Calculated properties

Crystal; Symmetry; Functional; Result
TiV2C; Cmcm; r²SCAN; "elongation of the Wulff shape 1.03; ECS flatness 1.1; Wulff area ratio A_{hkl}/A_total for the dominant form 20 %; mean surface energy of the equilibrium morphology 2.76 J/m2; formation energy of a 5 nm nanoparticle -0.192 eV atom⁻¹; sphericity of the Wulff shape 0.97"
Y4Zr4N7; P2/m; r²SCAN; V/N 14.2 Å^3/atom
Ca4V9C19; Cmmm; r²SCAN; formation energy -0.27 eV atom⁻¹
SnGe2O4; Pbam; r²SCAN; "density 5.63 g/cm³; energy above the convex hull of competing phases 79 meV atom⁻¹; atomization energy per atom 4.70 eV atom⁻¹"